At the r²SCAN+rVV10 level, GaIrSe in P2_1/c (no spin) shows a formation energy of -0.40 eV/atom.

According to r²SCAN+U, Sr2TiReO6 in P4/mmm has a density of 6.86 g/cm³ and an energy above competing phases of 19 meV/atom.

At the r²SCAN+U level, MnCrSbO6 in P4_2nm shows a calculated least direct gap of 0.81 eV.

At the r2SCAN level, LaPdO3 in R-3 (remark: the magnetic order is undecided) shows a largest atomic moment of 0.63 μB, a magnetisation of 0.16 T, a size of the spin polarisation at Fermi level of 100 % and a lead of parallel spins over the best other order of 1 meV per magnetic atom.

At the PBE level, Sn in C2/m shows a formation energy of 0.04 eV/atom. Experimentally, Sn (grey tin, Fd-3m) has a formation enthalpy of -2.09 kJ/mol (298 K, relative to white tin).

At the r²SCAN+rVV10 level, Bi3Se4 in R-3m shows an exfoliation energy of 19.0 meV/Å², a depth of a free layer's highest filled level below the vacuum's of 4.65 eV, a net moment of a free layer of 0 μB per nm², a calculated excess of a free layer's band gap over the crystal's of 0.00 eV and a step in the vacuum level across a free layer of 0.00 eV.

According to HSE06, AuGaI4 in I-4 has a calculated band gap of 2.97 eV.

At the HSE06 level, InIr3S6 in R3 shows a calculated least direct gap of 2.02 eV.

At the PBE level, KNiCrF6 in P4_2/mmc shows a volume of 13.9 Å³/atom.

At the r2SCAN level, Ta4BeB in P4/nbm shows a formation energy of -0.40 eV/atom.

At the r²SCAN+rVV10 level, P8Cl in C2/m shows a bulk modulus of 28 GPa.

At the r²SCAN+rVV10 level, K2NaAlAs2 in Ibam shows a magnetic moment of 0.00 μB/atom.